Computed values

* orthorhombic CdCsTe3Tm in No. 63: r2SCAN+rVV10 (remark: no self-trapped carrier was found) hole self-trapping energy 0.00 eV
* orthorhombic BaKPSe4 in No. 62: r2SCAN+rVV10 mass density 4.02 g/cc, formation energy with respect to competing phases -1 meV/atom, cohesive energy per atom 3.71 eV/atom
* hexagonal B2CaRh3 (20-21) surface in No. 191: the study of adsorption in HSE06 (starting from r2SCAN's structures) CO adsorption energy (HSE06) -1.978 eV
* Pt4Si in P4/nmm: r2SCAN heat of formation -0.5 eV/atom
* gamma-CuBr in F-43m: HSE06+D3 theoretical electronic band gap 2.2 eV; vs observed: band gap 3.07 eV (zinc blende, 0 K, direct)
* HfZrCoAs in P21/m, (100) surface: r2SCAN E_surf 1.6 J m⁻²
* monoclinic Cd2SeTe3Zn2 in No. 5, He interstitial: r2SCAN+rVV10 interstitial helium binding energy -0.39 eV, relaxation volume of one He interstitial 3.7 Å^3, difference in total cell magnetic moment (with minus without one interstitial He atom) 0.00 Bohr magnetons
* tetragonal BaPRb in No. 129: HSE06 net spin moment 0.0 μB/atom
* BaCaO2 in R-3m: HSE06 theoretical E_g^dir 3.99 eV
* tetragonal MnNi4Zn3 (101) surface in No. 139: r2SCAN E_surf 1.7 J m⁻²
* cubic Pt6SbZn in No. 225: r2SCAN (remark: with spin-orbit coupling) formation energy with respect to competing phases 41 meV/atom
* rhombohedral CN3Y8 in No. 166, compare: mixture: RPBE GGA-RPBE atomic volume 21.96 Å3/atom, E_form (GGA-RPBE) -0.813 eV/atom, largest atomic magnetic moment calculated with the RPBE functional 0.00 Bohr magnetons
* Sc17B36Sb in R-3m: r2SCAN mass density 3.87 g/cc, formation energy with respect to competing phases 50 meV/atom, cohesive energy per atom 6.25 eV/atom, DOS at E_F 0.22 per eV per atom
* MgRuO4 in Cmmm: r2SCAN mass density 4.90 g/cc, formation energy with respect to competing phases 95 meV/atom, cohesive energy per atom 4.78 eV/atom
* triclinic MoO4Tm (10-1) surface in No. 2: r2SCAN (remark: perhaps lowered by a distortion) E_surf 1.6 J m⁻²
* InNb16V15O80 in Cm: r2SCAN (remark: the magnetic order is undecided) net spin moment 0.0 μB/atom
* monoclinic Na2Se3Sn2 (11-1) surface in No. 14: r2SCAN+rVV10 (remark: perhaps lowered by a distortion) E_surf 0.4 J m⁻²
* YScV2O8 in I-4m2: r2SCAN mean atomic volume 13 Å3/atom
* monoclinic FeNiSb4 (110) surface in No. 10: r2SCAN work function Φ 4.7 eV
* HfMoC2 in R3m: r2SCAN mean atomic volume 11 Å3/atom
* hexagonal C2GaTa3 (0001) surface in No. 194, slab: large: r2SCAN E_ads(H) from r2SCAN -1.381 eV
* rock-salt CNb: PBEsol bulk modulus K 322 GPa; vs observed: bulk modulus 296 GPa
* orthorhombic O6Sc4Sr in No. 63: r2SCAN mass density 4.55 g/cc, formation energy with respect to competing phases 78 meV/atom, cohesive energy per atom 6.61 eV/atom, DOS at E_F 0.33 per eV per atom
* monoclinic Ca5O6Zn in No. 12: r2SCAN+rVV10 energy of the self-trapped electron level below the conduction band edge 1.98 eV, stabilization energy due to electron self-trapping 0.40 eV